Pu$_{4}$BiSb$_{3}$ (Pm$\bar{3}$m) by HSE06 hybrid DFT (remark: doubtful: it includes the strain energy of another functional's geometry) -> mixing energy relative to PuBi and PuSb in the Fm$\bar{3}$m structure -178.5 meV atom⁻¹